Computed values

| compound | space group | theory | volume per atom [Å³/atom] |
|---|---|---|---|
| GaScY2N4 | #160 | PET-OMAD-S+D3(BJ) (machine-learned potential) | 11.9 |